First-principles data

- double perovskite Ca₂ScSbO₆: DFT-r2SCAN Debye velocity vD 5.00 km/s, highest acoustic velocity v_max over all propagation directions 8.05 km/s, minimum sound velocity over all directions 4.21 km/s, polycrystalline acoustic impedance 36.8 MRayl, amorphous limit of the lattice thermal conductivity at 300 K from the Cahill model 1.36 W/m-K
- SnSi₂O₆ (space group No. 15): DFT-r2SCAN heat of formation -2.58 eV atom⁻¹
- dysprosium nickel platinum oxide (Dy₂NiPtO₆) (space group No. 14): r²SCAN+U (remark: 4f moments left out) magnetic moment per atom 0.20 μ_B/atom
- FeSi-type RuSi (space group P213): a thermal average over PBEsol's bands (fitted to HSE06's, with spin-orbit coupling) electron conductivity effective mass (HSE06) 2.054 m_e
- Na2S (space group Pnma), (001) surface: r²SCAN+rVV10 surface formation energy 0.52 J/m²
- body-centered cubic As: DFT-r2SCAN heat of formation 0.61 eV atom⁻¹; vs expt.: As (yellow): formation enthalpy = 0.151 eV/atom (relative to grey arsenic)
- SbAs₃Te₆ (space group No. 160): r²SCAN+rVV10 density 6.28 g cm⁻³, energy above the lowest-energy combination of other phases 19 meV/atom, cohesion energy 2.72 eV atom⁻¹
- CrB-type NbB (space group Cmcm): DFT-r2SCAN electrical resistivity due to phonon scattering at 300 K in the direction of highest conductivity (r²SCAN plus any spin-orbit coupling correction) 8.37 uOhm cm